ωB97X-D3(BJ) predicts that gaseous HfHCl⁺ (doublet, cation of: chlorohydridohafnium) has a q_Hirshfeld(Hf) of 1.11 e, a q_Hirshfeld(H) of -0.10 e, a q_Hirshfeld(Cl) of -0.01 e, a Hirshfeld spin population ρ_spin(Hf) of 0.98, a Hirshfeld spin population ρ_spin(H) of 0.01 and a Hirshfeld spin population ρ_spin(Cl) of 0.01.

r2SCAN+rVV10 predicts that the reaction Si3H8(g) → SiH(SiH3)2* + H* (dissociative adsorption) at the two atoms of the upper terrace's last dimer (bare Si and bare Si) on clean Si(001)-2×1 with rebonded SB steps (4.73 nm² cell) (remark: the steps were kept buckled, though a level form with spins is lower in some methods) has a R(Si-Si) in the transition-state geometry, new bond of 2.94 Å, a transition-state interatomic distance of the H–Si bond made in the reaction of 1.62 Å, a transition-state interatomic distance of the Si–H bond broken in the reaction of 1.70 Å and a lower bound on ν_imag at the transition state of 90 cm^-1.

DD-PBE0 gives amorphous indium gallium oxide (In:Ga = 3:1 in atomic ratio) with interstitial oxygen (site relaxing to a peroxide at q = 0, d(O–Ga) = 2.04 Å and d(O–In) = 2.14 Å on the first O, d(O–In) = 2.16, 2.32, 2.40 Å on the second) (remark: a learned potential made the glass; not checked against measurements, and a related check on crystals missed; a single hole may be bound too weakly; one site in one model) an acceptor level (0/1-) below Ec of 0.25 eV, a double acceptor level (1-/2-) below Ec of 1.32 eV, an acceptor ionization energy (0/1-) of 2.78 eV and a double acceptor level (1-/2-) above Ev of 1.71 eV.

HSE06 (partly with r2SCAN force constants) + T-matrix and Boltzmann transport gives an interstitial oxygen atom (O_i) in BN [F-43m, no. 216] (q = +1, 1 unpaired spin, defect density 1e20 cm⁻³, without phonon-carrier scattering) (remark: the same calculation in r2SCAN missed its lab check on dopants that give free carriers; the defect's scattering is probably a little low; leaves out scattering by the defect's spin or reorientation; from a small supercell, whose images affect the defect strongly) a lattice thermal conductivity at room temperature with defect scattering from force-constant changes only (defect mass neglected) of 556 W/mK.

rev-vdW-DF2 gives Ti(cyclo[CCHCHCHCH])Cl3 adsorbed on Si/Ti-terminated Ti5Si3(0001) (remark: a bond is so stretched that an adsorbate may be little more than its pieces; the program warned about an electronic state) a minimum Ti-Ti bond length between adsorbate and surface of 2.69 Å, a nearest surface Si distance from adsorbate Ti of 2.70 Å, a nearest surface Si distance from adsorbate C of 2.04 Å, a nearest surface Ti distance from adsorbate C of 2.24 Å, a nearest surface Ti distance from adsorbate H of 2.12 Å and a nearest surface Ti distance from adsorbate Cl of 2.42 Å.

transition-state theory on r2SCAN+rVV10 with rev-vdW-DF2's prefactor gives a single Cu adatom on bare β-Mo2N(001) (remark: this method missed its lab check on barriers; the slab's magnetism may be an artefact) a single-path hopping rate in the second most favourable direction at 25 °C of 3.8e-06 s⁻¹, a single-path hopping rate in the second most favourable direction at 100 °C of 0.017 s⁻¹, a single-path hopping rate in the second most favourable direction at 250 °C of 250 s⁻¹ and a single-path hopping rate in the second most favourable direction at 400 °C of 52000 s⁻¹.

r2SCAN-D4//ωB97X-D3(BJ) gives Cl-atom loss on electron ionization of gaseous PdOCl (products: PdO⁺ + Cl + 2 e⁻) (remark: not checked against measurements) a 0 K thermochemical threshold energy of 12.26 eV.

scalar-relativistic r2SCAN predicts that the lithium–molybdenum neutral-atom pair in isolation (ΔE = E_pair − ΣE_atom, lowest electronic state identified) (remark: not checked against measurements) has an interaction energy at a separation of 2.4 Å of -0.528 eV.